Formula; Symmetry; Theory; Modulus of rigidity (G) [GPa]; Young's modulus (Y) [GPa]
magnesiochromite (MgCr2O4); -; r²SCAN+U; 77; 202
SrCaMgAs2; Cmc21; r²SCAN+rVV10; 31; 76
ZrRh6Ge4; P-6m2; r²SCAN; 77; 205
ZrGe; Cmcm; r²SCAN; 72; 182
Ag5Al3; Amm2; r²SCAN; 40; 106
MgTe2O5; Pbcn; r²SCAN; 40; 99
Sr2VCl6; P21/c; r²SCAN; 14; 37
Mn3Fe; Immm; r²SCAN; 77; 180
NdGeF; Cmcm; r²SCAN; 54; 136
NiGeSb; Pbca; r²SCAN+rVV10; 69; 172
Ca3Rh4Sn4; I-43m; r²SCAN; 26; 71
BiScO3; C2/c; r²SCAN; 62; 153
ScInN2; Pmc21; r²SCAN; 48; 129
inverse spinel Mg2SnO4; Imma; r²SCAN; 75; 192
Sr3CdO4; Cmmm; r²SCAN; 49; 127
Pr2Pt4Al3; Cmce; r²SCAN; 44; 120
Sb2AsS2; C2/m; r²SCAN; 17; 43
CeHf7O16; P1; r²SCAN+rVV10; 108; 278
TaMo7; C2/m; r²SCAN; 120; 314
WTeSe; C2/m; r²SCAN+rVV10; 25; 63
ZrNi4Zn; F-43m; r²SCAN; 78; 205
Sc5Sb4Te; Immm; r²SCAN; 43; 107
TiCrAs2; P-3m1; r²SCAN; 71; 173
Zr2Ir3Si5; Ibam; r²SCAN; 80; 212